C14 HfAl2 in P63/mmc
functional: LAK
V/N: 17 Å³ per atom